DFT results

We ran LAK on r2SCAN geometries on a Ga atom (bonded to 5 O; 1.60 Å from the defect) at an O vacancy holding one H (charge +1; as H on metal; the missing O was bonded to 3 Ga; nearest metals Ga at 1.6 Å, Ga at 2.1 Å, Ga at 2.7 Å, Ga at 2.8 Å and In at 3.3 Å) in a-InGaZnO4 obtained at a quenching rate of 3 K ps⁻¹ (remark: such values missed their lab check; a learned potential made the glass; includes a lasting rearrangement of the glass) and found that its quadrupole interaction constant C_Q of the ⁷¹Ga nucleus is -9.1 MHz. We ran LAK on r2SCAN geometries on Si3Ge:In (P-4m2, [In] = 3.8×10²⁰ cm⁻³, 1.04% of Si sites) (ordered alloy, periodic array of neutral dopants, site beside 2 Si and 2 Ge, at the undoped r2SCAN lattice, site symmetry mm2, no spin-orbit coupling) (remark: the same calculation in HSE06 missed its lab check; another form is close in energy, and other methods may prefer it) and found that its computed doping-induced band gap change between the host-like band edges is -0.125 eV. We ran ωB97M-V/SMD//B3LYP-D4 with 12 explicit outer waters plus a DLPNO-CCSD(T) correction found without them on ligand exchange between [TaF(OH)5]⁻ and HF yielding [TaF2(OH)4]⁻ and H2O in aqueous solution (remark: not checked against measurements, and ωB97M-V/SMD's mean absolute error on binding constants is 1.8 log units) and found that its log_10 K (25 °C) is 6.3. We ran r2SCAN on an O atom (bonded to 3 In and 1 Zn; 3.39 Å from the defect) at interstitial H (charge +1; as a hydroxyl; nearest metals Zn at 2.7 Å, In at 2.7 Å, In at 2.9 Å, Zn at 3.0 Å and In at 3.2 Å) in amorphous indium zinc oxide with an atomic In:Zn ratio of 2:1 (remark: not checked against measurements; a learned potential made the glass; without the cell's charged background, about 0.2 eV higher per unit of positive charge; with the core hole its sign may differ) and found that its initial-state O 1s core-level shift (CLS) from the mean O binding energy in the defect-free film is 0.67 eV and its O 1s BE shift (initial state only, same atom, defective minus pristine) is -0.05 eV. We ran HSE06 on r2SCAN geometries on 3C-SiC (F-43m) with Ga on 3.12% of the C sites (1.5×10²¹ cm⁻³) (periodic array of neutral dopants, at the undoped r2SCAN lattice, no spin-orbit coupling) (remark: not checked against measurements) and found that its magnetic moment per impurity atom is 1 Bohr magnetons, its Ga magnetic moment is 0.23 Bohr magnetons and its magnetic moment on the atoms neighboring Ga is 0.18 Bohr magnetons. We ran rev-vdW-DF2 on substitutional S at the Si site 1.4 Å below the Si-terminated (011) surface of MnP-type RhSi (S relaxes to an off-site position, axes chosen so that b < a < c) (remark: this method missed its lab check on pure metals) and found that its substitution energy of S for Si (S referenced to gas-phase H2S minus H2, Si to solid Si) is 0.75 eV. We ran r2SCAN+rVV10 on the Ru interstitial (Ru_i) in monoclinic arsenic(III) selenide (C2/m) (remark: this charge state isn't settled) and found that its Q_Bader(Ru), q = -2 is 0.13 e and its Q_Bader(Ru), q = -4 is 0.04 e. When the reactant complex of the gas-phase reaction Hf(CH3O)3Cp + SiH3OH → Hf(OSiH3)(CH3O)2Cp + CH3OH (singlet; second reactant: a molecular model of a lone silanol, in its smallest model; surface modeled: silica) is calculated with ωB97X-D3(BJ), the entropy difference ΔS vs. free reactants (298 K, 1 bar) is -207.5 J/(mol K), the bond length d_O–Si of the additional bond between the two reacting species is 1.92 Å, the order of the additional oxygen-silicon bond between the two reacting species from Mayer analysis is 0.54 and the sum of Hirshfeld charges on the atoms of the first reactant is 0.09 e. When an adlayer of NO on Mo(111) (1.2 nm² cell) is calculated with rev-vdW-DF2 (remark: the surface itself rearranges; at best metastable in rev-vdW-DF2), the coverage-averaged adsorption energy at 11.6/nm², per adsorbate, negative when stable is -2.96 eV and the coverage-averaged adsorption energy at 15.0/nm², per adsorbate, negative when stable is -2.69 eV. We ran ωB97X-D3(BJ) on gaseous PbCl4⁺ (doublet, cation of: lead tetrachloride) and found that its energy of zero-point vibrations is 0.117 eV, its lowest harmonic vibrational frequency is 70 1/cm and its harmonic wavenumber of the highest-frequency mode is 423 1/cm. We ran HSE06 on r2SCAN+rVV10 geometries on polar orthorhombic (Pca21) Hf0.5Zr0.5O2 with Al on 6.25% of the cation sites, compensating vacancies on 1.56% of the O sites and uncompensated vacancies on 1.56% of the O sites (stress-free, one quasi-random Hf15Zr15Al2O62 cell, uniform polarization reversal with the polar and spacer layers swapping roles) and found that its computed bandgap energy (at the transition state) is 2.32 eV. We ran r2SCAN+rVV10//rev-vdW-DF2 on C2H4* dissociation to 2 CH2* on Rh(111) (remark: not checked against measurements; the slab's lower magnetic state isn't used) and found that its reaction energy with each species adsorbed separately is 0.11 eV. We ran RPBE//PBE0-D3(BJ) on the gas-phase reaction CHICO → CHI + CO (remark: not checked against measurements; a ground state's spin is unsure) and found that its reaction enthalpy Δ_rH at T = 298 K is 275.2 kJ/mol. We ran HSE06 ΔSCF on r2SCAN geometries on a substitutional Hg impurity at the Si site (Hg_Si) in beta-trisilicon tetranitride (charge -2, atom: Si with 4 N at 1.63 to 1.75 Å, 3.2 Å from the defect) (remark: such values missed their lab check; the frozen core may make Si's shifts 10 to 20% too large) and found that its Si 2p BE shift vs. pristine crystal is -1.51 eV. When interstitial C near the SiO2/4H-SiC interfaces on both polar faces (4H-SiC(0001) Si-face/SiO2 interface 1, site 4.2 Å on the 4H-SiC side, 1 C and 2 Si bonds at charge +2 vs. 1 C and 3 Si bonds at charge -2) is calculated with r2SCAN (remark: one site in one model; a lower state of another sort isn't counted; the same calculation in HSE06 missed its lab check), the defect level (+2/+1) above E_V of 4H-SiC is 0.38 eV and the defect level (+1/0) above E_V of 4H-SiC is 1.13 eV. When (Sc, V)-codoped t-ZrO2 (P42/nmc) with dopants on 6.25% and 6.25% of cation sites, respectively (zero stress, one Zr28Sc2V2O64 special quasirandom structure (SQS)) is calculated with r2SCAN+rVV10 (remark: not checked against measurements; the cell is held, and may deform if free), the ε_∞ (mean) is 5.16. When a Ga atom (bonded to 5 O at 1.83 to 2.20 Å) in amorphous indium gallium oxide with an atomic In:Ga ratio of 1:1 (quenched structure 3, no defects) is calculated with HSE06 on r2SCAN geometries (remark: such values missed their lab check; a learned potential made the glass), the quadrupole interaction constant C_Q of the ⁷¹Ga nucleus is -18.5 MHz. When the SiFBr + H⁺ + 2e⁻ channel in the electron ionization of gas-phase SiHFBr is calculated with ωB97M-V//ωB97X-D3(BJ) (remark: not checked against measurements), the 0 K thermochemical threshold energy is 15.18 eV. We ran r2SCAN+rVV10 on the reaction O-[C4H12NSi]* + Hf(OiPr)4 → O-Hf(OiPr)3* + [C4H12NSi]OiPr (Hf(OiPr)4 = tetraisopropoxohafnium) at a full inhibitor layer of bis(dimethylamino)dimethylsilane (bound by SiMe2(NMe2)2 + H* → SiC4H12N* + C2H7N; 2.1 per nm²), less one molecule per cell, on non-crystalline SiO2 with 4.1 surface OH groups per square nanometer (supercell area of 1.45 nm²) (remark: an unconfirmed saddle; one patch of a glass that a learned potential made; the reference layer relaxed to a lower form; the slab has a lower form) and found that its d_short(Si-O) of the reacting pairs at the TS is 1.75 Å, its longer of the two reacting Si-O distances at the TS is 2.44 Å, its d_short(Hf-O) of the reacting pairs at the TS is 2.05 Å and its longer of the two reacting Hf-O distances at the TS is 2.56 Å. When alpha-gallia (R-3c) is calculated with r2SCAN + Boltzmann transport (3- and 4-phonon and isotope scattering) (remark: not checked against measurements), the κ_L (⊥ c, 300 K) is 16.0 W/(m K) and the κ_L ∥ c at 300 K is 17.0 W/(m K). Experiment gives Ga2O3 (β, C2/m) a thermal conductivity of 0.2 W/(cm K). We ran LDA on polar orthorhombic (Pca21) Hf0.5Zr0.5O2 with uncompensated vacancies on 3.12% of the O sites (stress-free, one quasi-random Hf16Zr16O62 cell, uniform polarization reversal with oxygen crossing the cation planes, through Pbcm) (remark: the same calculation in r2SCAN+rVV10 missed its lab check; real films switch at far lower fields) and found that its intrinsic E_c from the steepest slope of the path (forward) is 14.2 MV/cm and its ideal coercive field from the steepest point of the switching energy profile, backward is 14.1 MV/cm. When the gas-phase ion-pair formation e⁻ + IrMe(CO) → Ir(CO)⁺ + CH3⁻ + e⁻ is calculated with ωB97M-V//ωB97X-D3(BJ) (remark: not checked against measurements; unsure, as CCSD(T) disagrees; includes a large, rough spin-orbit shift), the 0 K thermochemical threshold energy is 10.60 eV. When the reaction SiMe2(nBu)(NMe2) → C8H20NSi* + H* (by C-H scission, on the surface's metal atoms; SiMe2(nBu)(NMe2) = butyl(dimethylamino)dimethylsilane) on bare TiN(100) (1.16 nm² cell) is calculated with r2SCAN+rVV10 (remark: crowded by its periodic images), the d_TS(C–H) of the bond cleaved in the reaction is 1.67 Å, the lower bound on ν_imag of the transition state is 1014 1/cm and the ZPE correction to the transition-state energy, relative to the separated reactants is -0.13 eV. When the reaction Ru(CH2CHCHCH2)(CO)3(g) + 11/2 O2(g) → Ru(s) + 4 CO2(g) + 3 CO(g) + 3 H2O(g) is calculated with ωB97M-V with measured sublimation enthalpies (remark: this method missed its lab check), the ΔH_298K for the reaction is -23.15 eV. When an ordered monolayer of the carboxylic acid C3H6O2 (R-COOH → RCOO* + ½ H2, R = ethyl) on pristine (111) facet of Cu (packing density 3.64 molecules/nm², 1 per supercell) is calculated with r2SCAN+rVV10 on rev-vdW-DF2 geometries (remark: this kind of calculation missed its lab check; such changes were mostly too negative), the work function shift ΔΦ on coating is -1.06 eV. When CH3CH2CH2 on Co(0001) is calculated with optB88-vdW//rev-vdW-DF2 (remark: the same calculation in rev-vdW-DF2 missed its lab check), the formation energy relative to CH4(g) and H2(g) is 1.57 eV. When an isolated pair of neutral Co and Ta atoms (lowest electronic state found, relative to the separate atoms) is calculated with scalar-relativistic PBE0 (remark: not checked against measurements; lacks spin-orbit coupling, which matters here), the two-body interaction energy at 1 Å separation is 124.9 eV, the two-body interaction energy at 1.1 Å separation is 72.71 eV, the two-body interaction energy at 1.2 Å separation is 41.62 eV, the two-body interaction energy at 1.3 Å separation is 22.94 eV, the two-body interaction energy at 1.4 Å separation is 11.96 eV and the two-body interaction energy at 1.5 Å separation is 5.652 eV. We ran PBE0-D3(BJ)//ωB97X-D3(BJ) on ion-pair production in the gas phase (e + Zr(O)H2 → ZrH2⁺ + O⁻ + e) (remark: not checked against measurements) and found that its 0 K thermochemical threshold energy is 13.34 eV. We ran ωB97M-V/C-PCM//B3LYP-D4 on the aqueous cleavage of the Si-N bond of Si(NH2)F2-NHSiH3 (a cluster model of silicon nitride) by acid hydrolysis with H3O⁺ (3 further explicit waters, etchant at 1 mol/L, associative path) (remark: this method missed its lab check) and found that its ΔG (separated reactants → TS4, Si–O bond forms, T = 25 °C) is -24.4 kJ/mol, its ΔG(INT4) vs. separated reactants (adduct, 25 °C) is -48.9 kJ/mol, its Gibbs energy of the fifth transition state relative to the separated reactants (Si-N breaks and H transfer, 25 °C) is -3.1 kJ/mol and its free energy of the product complex with respect to the isolated reactants at 25 °C is -82.9 kJ/mol. We ran r2SCAN+rVV10 on AlN in the NaCl (B1) structure containing 8.33% magnesium and 4.17% tantalum on the metal sites (zero stress, one Al42Mg4Ta2N48 special quasirandom structure (SQS)) and found that its mean Al charge state from Bader partitioning, positive for electron loss is 2.54 e, its mean Ta charge state from Bader partitioning, positive for electron loss is 2.67 e, its mean Mg charge state from Bader partitioning, positive for electron loss is 1.71 e and its mean N charge state from Bader partitioning, positive for electron loss is -2.48 e. When hexagonal ZrIrSn (P-62m) (geometry optimized at the r²SCAN level) is calculated with r2SCAN + Boltzmann transport with a constant mean free path (remark: this method missed its lab check; so anisotropic that a polycrystal's value can lie far from the mean; numerically unsure, as it hardly conducts in one direction), the Hall carrier density at 295 K from the absolute value of the average Hall coefficient is 0.107 ×10²² cm⁻³. When an O atom (neighbours Ga at 1.85 Å (which has 4 O), Zn at 1.93 Å (3 O), Zn at 2.23 Å (4 O), In at 2.37 Å (5 O); 3.3 Å from the defect) at an O vacancy (charge +1; the missing O was bonded to 4 Zn; nearest metals Zn at 1.9 Å, Zn at 1.9 Å, Zn at 2.7 Å, Zn at 2.7 Å and Zn at 3.4 Å) in non-crystalline In–Ga–Zn oxide with [In]:[Ga]:[Zn] = 1:1:4 is calculated with LAK on r2SCAN geometries (remark: a learned potential made the glass; it may ionize in a larger cell; this form is never the stable one in HSE06), the s-projected atomic spin population (PAW sphere) is 0.004 electrons and the p component of the local spin magnetization in the PAW sphere is 0.042 electrons.